Calculated properties

TaW$_{4}$Mo (space group P$\bar{3}$m1, No. 164) | GGA-PBEsol | second-order elastic constant C$_{33}$ 471.9 GPa | second-order elastic constant C$_{44}$ 146.9 GPa | isotropically averaged Drude plasma energy 7.186 eV | c-axis Drude plasma frequency 6.972 eV | product of resistivity and electron mean free path, averaged over directions 8.846 10⁻¹⁶ Ω m² | product of resistivity and electron mean free path in the ab plane 8.704 10⁻¹⁶ Ω m²
Sr$_{6}$Ag$_{3}$AlSn$_{2}$ (space group C2, No. 5), +2% [001] uniaxial strain | HSE06 | average DOS within approximately ±0.4 eV of the Fermi level 0.530 states/eV per atom | strain energy 1.946 meV per atom | longitudinal stress in uniaxial tension (+) or compression (−) 0.898 GPa
RuRh$_{4}$Ga$_{5}$ (space group P4/mmm, No. 123) | GGA-PBEsol | average DOS within approximately ±0.2 eV of the Fermi level 0.276 states/eV per atom | G$_{VRH}$ 88.60 GPa | Young's modulus (Voigt–Reuss–Hill average) 233.7 GPa | second-order elastic constant C$_{11}$ 327.4 GPa | second-order elastic constant C$_{12}$ 162.8 GPa | second-order elastic constant C$_{13}$ 154.1 GPa
AgZn$_{3}$ (space group I4/mmm, No. 139) | HSE06 (remark: doubtful) | mean Fermi speed 11.17 10⁵ m/s
Mg$_{4}$ZnO$_{5}$ (space group R$\bar{3}$m, No. 166) | GGA-PBEsol | m$_{e}$* 0.36 m_0
Cr$_{5}$FeIr$_{2}$N$_{2}$ (space group I4/mmm, No. 139) | HSE06 | average DOS within approximately ±0.4 eV of the Fermi level 0.442 states/eV per atom | spin polarization near E$_{F}$ 32.83 % | maximum spin magnetic moment on a single atom 3.462 μB
Tl$_{2}$SeI$_{4}$ (space group I4/mmm, No. 139) | DD-RSH-CAM | computed band-gap energy 2.34 eV
SrGeN$_{2}$ (space group I$\bar{4}$2d, No. 122) | HSE06 | a-axis length 5.619 Å | c-axis length 7.245 Å | crystallographic density D$_{x}$ 5.468 g/cc | average nearest-neighbor distance ⟨d$_{NN}$⟩ 2.049 Å